Simulation summary

r²SCAN gives ordered Sn₀.₂₅Si₀.₇₅O₂ (space group #12) a static dielectric constant ε0 of 13.